Computed values

According to DD-r²SCAN, N on O's site next to interstitial H in monoclinic HfO2 [P21/c] (in its lowest form at each charge) (remark: the pair may not be bound; not checked against measurements) has a relaxation volume for q = -2, EF at the VBM of 8.1 Å3, a defect relaxation volume in charge state -2 at EF = E_CBM of 5.6 Å3, a ∂E^f/∂ε_biax, (001) plane, tensile ε > 0, q = -2, EF = VBM of -137 meV/% and a strain coefficient of the formation energy for uniaxial stress along [100], tension positive, charge state q = -2, EF = VBM of -154 meV/%.

According to PBEsol, interstitial Li in monoclinic ZrO2 [P21/c] (in the lowest form on its migration path) (remark: a rival form or path lies close; not checked against measurements) has a relaxation volume for q = +1, EF at the VBM of 2.1 Å3 and a defect relaxation volume in charge state +1 at EF = E_CBM of 3.1 Å3.

At the r2SCAN level, Br trapped at a vacancy of Si in TiSi2 [Fddd] (Br next to 5 Ti and 9 Si) (remark: rough, from a coarse k-mesh) shows a relaxation volume ΔV_rel of 6.2 Å3.

According to r2SCAN, the C-C pair (C(i)–C(i)) in cubic diamond (carbon) (global-minimum configuration found for each charge state) has a relaxation volume for q = +1, EF at the VBM of 19.3 Å3, a defect relaxation volume in charge state +1 at EF = E_CBM of 20.1 Å3, a min. slope of formation energy vs. (001) biaxial tensile strain across orientational variants of the defect, q = +1, EF = VBM of -1025 meV/%, a biaxial strain coefficient of the defect formation energy ((001) plane, tensile positive), highest value over all orientations, charge state +1, Fermi energy at the valence-band edge of -857 meV/%, a lowest slope of formation energy vs. tensile strain among defect orientations, uniaxial stress along [110], charge +1, Fermi level at the valence band maximum of -855 meV/% and an upper limit over orientations of the formation energy vs. tensile strain slope, uniaxial stress along [110], charge +1, Fermi energy at the valence band edge of -109 meV/%.

At the r2SCAN level, Ti at an interstitial site in cubic gallium(III) arsenide (minimum-energy geometry along the jump path) (remark: this method missed its lab check) shows a relaxation volume for q = +2, EF at the VBM of 16.3 Å3 and a defect relaxation volume in charge state +2 at EF = E_CBM of 51.8 Å3.

At the HSE06 level, the F-Te pair (F(i)–Te(Si)) in silicon-I (global-minimum configuration found for each charge state) shows a relaxation volume for q = +1, EF at the VBM of 21.5 Å3, a defect relaxation volume in charge state +1 at EF = E_CBM of 18.7 Å3, a ∂E^f/∂ε_biax, (001) plane, tensile ε > 0, q = +1, EF = VBM of -166 meV/%, a lowest slope of formation energy vs. tensile strain among defect orientations, uniaxial stress along [110], charge +1, Fermi level at the valence band maximum of -81 meV/% and an upper limit over orientations of the formation energy vs. tensile strain slope, uniaxial stress along [110], charge +1, Fermi energy at the valence band edge of -74 meV/%.

According to HSE06, S at an interstitial site in beta-silicon nitride (minimum-energy geometry along the jump path) (remark: a rival form or path lies close; not checked against measurements) has a relaxation volume for q = -2, EF at the VBM of 2.8 Å3 and a defect relaxation volume in charge state -2 at EF = E_CBM of -1.7 Å3.

According to PBEsol, H at an interstitial site in sinoite (disilicon dinitride oxide) (minimum-energy geometry along the jump path) (remark: a rival form or path lies close; not checked against measurements) has a relaxation volume for q = -1, EF at the VBM of 5.9 Å3 and a defect relaxation volume in charge state -1 at EF = E_CBM of -4.5 Å3.

At the DD-r²SCAN level, the O-O pair (O(N)–O(N)) in wurtzite aluminum nitride [P6_3mc] (global-minimum configuration found for each charge state) (remark: the pair may not be bound; not checked against measurements) shows a relaxation volume for q = +2, EF at the VBM of -1.2 Å3, a defect relaxation volume in charge state +2 at EF = E_CBM of 12.8 Å3, a ∂E^f/∂ε_biax, (001) plane, tensile ε > 0, q = +2, EF = VBM of 213 meV/%, a lowest slope of formation energy vs. tensile strain among defect orientations, uniaxial stress along [100], charge +2, Fermi level at the valence band maximum of 72 meV/% and an upper limit over orientations of the formation energy vs. tensile strain slope, uniaxial stress along [100], charge +2, Fermi energy at the valence band edge of 78 meV/%.

At the PBEsol level, substitutional Ti on the Al site in B2 nickel monoaluminide (remark: not checked against measurements) shows a relaxation volume ΔV_rel of 3.0 Å3, a biaxial strain coefficient of the formation energy, (001) plane, tensile strain positive of -22 meV/% and a dE_f/dε (uniaxial stress ∥ [100], tensile ε > 0) of -7 meV/%.

According to r2SCAN, Ru on Al's site in Al3Zr [I4/mmm] (the 4e Al site, D023 structure) has a ΔV_rel, 200-site supercell of -2.0 Å3, a nearest defect atom–Al distance of 2.83 Å and a Q_Bader(Ru), defect atom of -1.86 e.

At the r2SCAN level, one Cl atom captured by the Ru monovacancy in RuSi (ruthenium monosilicide) [Pm-3m] (Cl coordinated by 6 Si and 2 Ru) (remark: rough, from a coarse k-mesh) shows a relaxation volume ΔV_rel of 9.7 Å3.

According to PBEsol, substitutional Ni on the Al site in B2 ruthenium aluminide (remark: not checked against measurements) has a relaxation volume ΔV_rel of -2.5 Å3, a biaxial strain coefficient of the formation energy, (001) plane, tensile strain positive of 36 meV/% and a dE_f/dε (uniaxial stress ∥ [100], tensile ε > 0) of 12 meV/%.

At the r2SCAN level, C diffusing interstitially in Ni3Si (trinickel silicide) [Pm-3m] (at the highest-energy saddle point for 3D diffusion, C coordinated by 4 Ni) (remark: rough, from a coarse k-mesh) shows a relaxation volume ΔV_rel of 11.4 Å3.

At the DD-r²SCAN level, Zr on Si's site in α-quartz SiO2 [P3221] (in its lowest form at each charge) (remark: not checked against measurements) shows a relaxation volume in charge state 0 of 23.1 Å3, a strain derivative of the formation energy in charge state 0 under tensile biaxial strain in the (001) plane of -96 meV/%, a strain sensitivity of the defect formation energy under [100] uniaxial tensile stress, signed minimum over orientations (q = 0) of -73 meV/% and a strain derivative of the defect formation energy for uniaxial stress along [100] (tensile strain positive), charge state 0, maximum over defect orientations of 22 meV/%.

At the DD-r²SCAN level, substitutional Pt on the Hf site in ordered Hf0.5Zr0.5O2 [Pc] (ordered alloy, ground-state structure in each charge state) (remark: not checked against measurements) shows a relaxation volume in charge state 0 of 1.6 Å3, a strain derivative of the formation energy in charge state 0 under tensile biaxial strain in the (001) plane of -22 meV/% and a dE_f/dε (uniaxial stress ∥ [100], tensile ε > 0, q = 0) of -39 meV/%.

At the RPBE level, a substitutional In impurity in body-centered cubic molybdenum (remark: the same calculation in PBEsol missed its lab check) shows a relaxation volume ΔV_rel of 4.4 Å3, a biaxial strain coefficient of the formation energy, (110) plane, tensile strain positive of -76 meV/% and a dE_f/dε (uniaxial stress ∥ [100], tensile ε > 0) of -34 meV/%.

According to HSE06, N at an interstitial site in 3C-silicon carbide [F-43m] (global-minimum configuration found for each charge state) (remark: the spin is unsure; not checked against measurements) has a relaxation volume for q = +1, EF at the VBM of 10.4 Å3, a defect relaxation volume in charge state +1 at EF = E_CBM of 9.9 Å3, a min. slope of formation energy vs. (001) biaxial tensile strain across orientational variants of the defect, q = +1, EF = VBM of -348 meV/%, a biaxial strain coefficient of the defect formation energy ((001) plane, tensile positive), highest value over all orientations, charge state +1, Fermi energy at the valence-band edge of -33 meV/%, a lowest slope of formation energy vs. tensile strain among defect orientations, uniaxial stress along [110], charge +1, Fermi level at the valence band maximum of -184 meV/% and an upper limit over orientations of the formation energy vs. tensile strain slope, uniaxial stress along [110], charge +1, Fermi energy at the valence band edge of -5 meV/%.

According to r2SCAN, Co on Si's site in Ni2Si [Pnma] has a ΔV_rel, 192-site supercell of 0.7 Å3, a nearest defect atom–Ni distance of 2.36 Å, a distance of the Co defect atom from the centre of its site of 0.19 Å, a Q_Bader(Co), defect atom of 0.27 e and a local magnetic moment of the Co defect atom, positive when parallel to the cell's total moment of 1.97 μ_B.

According to r2SCAN, Mn on Ta's site in θ-TaN [P-6m2] (remark: not checked against measurements) has a relaxation volume ΔV_rel of -2.0 Å3, a site-projected magnetic moment at the solute, μ_solute of 3.2 μ_B, a defect-induced change in total magnetic moment of 2.2 μ_B, a biaxial strain coefficient of the formation energy, (001) plane, tensile strain positive of 20 meV/% and a dE_f/dε (uniaxial stress ∥ [100], tensile ε > 0) of 7 meV/%.

At the r2SCAN level, substitutional Hf on the Ge site in rutile germania [P4_2/mnm] (global-minimum configuration found for each charge state) (remark: not checked against measurements) shows a relaxation volume in charge state 0 of 10.1 Å3, a strain derivative of the formation energy in charge state 0 under tensile biaxial strain in the (001) plane of -153 meV/% and a dE_f/dε (uniaxial stress ∥ [100], tensile ε > 0, q = 0) of -41 meV/%.

At the r2SCAN level, the vacancy-Si pair (V(Al)–Si(Al)) in theta-aluminum oxide [C2/m] (global-minimum configuration found for each charge state) (remark: not checked against measurements) shows a relaxation volume for q = -2, EF at the VBM of -2.7 Å3, a defect relaxation volume in charge state -2 at EF = E_CBM of -17.0 Å3, a ∂E^f/∂ε_biax, (001) plane, tensile ε > 0, q = -2, EF = VBM of 154 meV/% and a strain coefficient of the formation energy for uniaxial stress along [100], tension positive, charge state q = -2, EF = VBM of -86 meV/%.

According to r2SCAN, a substitutional S impurity in hcp titanium (remark: the same calculation in PBEsol missed its lab check) has a relaxation volume ΔV_rel of -7.6 Å3, a biaxial strain coefficient of the formation energy, (001) plane, tensile strain positive of -2 meV/%, a minimum ∂E_form/∂ε over orientations, uniaxial tension along [100] with lateral relaxation of -83 meV/% and a dE_f/dε for uniaxial stress ∥ [100] (ε > 0 in tension, max. over orientations) of 164 meV/%.

According to PBEsol, interstitial Pd in beta-Ga2O3 [C2/m] (in the lowest form on its migration path) (remark: not checked against measurements) has a relaxation volume in charge state 0 of 17.4 Å3.